compound; space group; case; theory; remark; result
AuAsS; Pca2_1; valence-band holes; r²SCAN with spin–orbit coupling; The undoped crystal's own electrons and holes change the coefficient by 10 μV/K or more up to 10¹⁸ per cm³ at 600 K and up to 10¹⁹ at 900 K, and the second set's often at heavier doping and lower temperature too. Those values hang on the gap, and on giving electrons and holes the same relaxation time. r2SCAN usually makes a gap too narrow. HSE06 gives these bands a gap of 0.84 eV; "absolute Seebeck coefficient S(T = 300 K) at doping level N = 1e+18 cm⁻³ 549 μV K⁻¹; absolute Seebeck coefficient S(T = 300 K) at doping level N = 1e+19 cm⁻³ 352 μV K⁻¹; absolute Seebeck coefficient S(T = 300 K) at doping level N = 1e+20 cm⁻³ 171 μV K⁻¹; absolute Seebeck coefficient S(T = 300 K) at doping level N = 1e+21 cm⁻³ 45 μV K⁻¹"
ZrHf3O8; P1; -; r2SCAN; signs depend on the cell's orientation; "ionic contribution to the clamped EO tensor element r32 -6.26 pm/V; ionic contribution to the clamped EO tensor element r22 5.41 pm/V; ionic contribution to the clamped EO tensor element r12 -1.96 pm/V; ionic contribution to the clamped EO tensor element r43 -1.09 pm/V; ionic contribution to the clamped EO tensor element r61 -0.75 pm/V; ionic contribution to the clamped EO tensor element r33 -0.24 pm/V"
rock-salt ZrC; Fm-3m; holes; HSE06 with spin–orbit coupling; -; "absolute Seebeck coefficient S(T = 900 K) at doping level N = 1e+18 cm⁻³ -19 μV K⁻¹; absolute Seebeck coefficient S(T = 900 K) at doping level N = 1e+19 cm⁻³ -19 μV K⁻¹; absolute Seebeck coefficient S(T = 900 K) at doping level N = 1e+20 cm⁻³ -18 μV K⁻¹; absolute Seebeck coefficient S(T = 900 K) at doping level N = 1e+21 cm⁻³ -5 μV K⁻¹"
thallium(I) orthovanadate (Tl3VO4); Imm2; -; r2SCAN; -; atomic volume 19.7 Å³/atom
InSbSe3; Cmc2_1; -; r²SCAN with spin–orbit coupling; The undoped crystal's own electrons and holes change the coefficient by 10 μV/K or more up to 10¹⁸ per cm³ at 600 K and up to 10¹⁹ at 900 K, and the second set's often at heavier doping and lower temperature too. Those values, of which some even have their sign reversed, hang on the gap, and on giving electrons and holes the same relaxation time. r2SCAN usually makes a gap too narrow. HSE06 gives these bands a gap of 0.58 eV; "intrinsic carrier conc. (T = 300 K) 3.5e+15 cm^-3; intrinsic carrier conc. (T = 600 K) 6e+17 cm^-3; intrinsic carrier conc. (T = 900 K) 5.2e+18 cm^-3"
Pd3TlO4; Fm-3m; -; r²SCAN with spin–orbit coupling; The undoped crystal's own electrons and holes change the coefficient by 10 μV/K or more up to 10¹⁸ per cm³ at 900 K, and the second set's often at heavier doping and lower temperature too. Those values hang on the gap, and on giving electrons and holes the same relaxation time. r2SCAN usually makes a gap too narrow. HSE06 gives these bands a gap of 1.96 eV; "undoped thermopower S at 600 K with relaxation time inversely proportional to the DOS -576 μV K⁻¹; undoped thermopower S at 900 K with relaxation time inversely proportional to the DOS -328 μV K⁻¹"
tetrarooseveltite (bismuth(III) arsenate); -; -; r2SCAN; -; "pressure dependence ∂νi/∂P of the highest-frequency vibration 4.5 cm-1/GPa; γi of the highest-frequency mode 0.80; minimum mode Grüneisen parameter γ_min (ω ≥ 50 cm-1) -0.23; bulk modulus 142 GPa"
ZnBaS2; Pnma; temp. 300 K; r²SCAN+rVV10; -; "a-axis κph within one 100 nm crystallite 0.95 W m-1 K-1; single-grain lattice thermal conductivity κl (b axis, 100 nm grain) 1.8 W m-1 K-1; intragrain lattice thermal conductivity along c for a grain size of 100 nm 0.95 W m-1 K-1"